HSE06 ΔSCF on r2SCAN+rVV10 geometries predicts that a surface Ge atom (bonded to H and 3 Ge; 0.4 Å below the adsorbate-free surface's top heavy atom) beside reacted HBr (split into Br (on Ge) and H (on Ge)) on bare Ge(100), with buckled dimers (p(2×2)) (coverage 0.78 per nm²) (remark: its lab check passed, but had no case like this; a 3p hole stands in for the 3d one; other products may be lower) has a BE(Ge 3d5/2) relative to E_vac of the surface prior to adsorption (single-line experimental calibration) of 34.04 eV and a Ge 3d5/2 binding energy shift relative to the substrate peak of 0.21 eV.
r2SCAN ΔSCF on r2SCAN+rVV10 geometries predicts that a surface Ge atom (bonded to 2 H and 2 Ge; 0.1 Å above the adsorbate-free surface's top heavy atom) beside intact adsorbed O3 on Si₀.₅Ge₀.₅(100)(2×1) surface with one hydrogen atom bonded to each end of every dimer (adsorbed at a surface density of 0.82 × 10¹⁴ per cm²) (remark: one random arrangement of the alloy; a 3p hole stands in for the 3d one; at best metastable, as a reacted form is lower; a bond of the surface opens) has a BE(Ge 3d5/2) relative to E_vac of the surface prior to adsorption (single-line experimental calibration) of 34.07 eV, a Ge 3d5/2 binding energy shift relative to the substrate peak of 0.43 eV, an initial-state component of the Ge 3d5/2 binding energy shift with respect to the substrate line of 0.05 eV and a final-state (screening) contribution to the Ge 3d5/2 binding energy shift from the substrate line of 0.38 eV.